DFT results

formula	system	method	remark	result
a-InGaZnO (In:Ga:Zn = 4:1:1)	O atom (bonded to 4 In; 3.65 Å from the defect) at interstitial H (charge -1; as a hydroxyl; nearest metals Zn at 2.5 Å, In at 2.5 Å, In at 2.7 Å, In at 2.8 Å and In at 3.0 Å)	LAK on r2SCAN geometries	such values missed their lab check; a learned potential made the glass; metals trap two of the electrons, and in HSE06 such forms are almost never as stable as charge +1; includes a lasting rearrangement of the glass; the sign means little, as η is near 1	¹⁷O quadrupole coupling C_Q (eQV_zz/h) 0.85 MHz
dissociation of adsorbed SiH₄ into adsorbed SiH₃ and H on N(CH₃)₂-precovered Mo(110) (2.7 N(CH₃)₂ per nm²)	periodic surface cell of 1.12 square nanometres	harmonic transition-state theory on r2SCAN+rVV10//rev-vdW-DF2	the same calculation in rev-vdW-DF2 missed its lab check on clean surfaces' barriers; an adsorbed state may be short-lived; it may split as it lands	log₁₀ of the forward rate constant k_f (s⁻¹) at 200 °C 12.7; log₁₀ of the forward rate constant k_f (s⁻¹) at 300 °C 12.8; log₁₀ of the forward rate constant k_f (s⁻¹) at 400 °C 12.8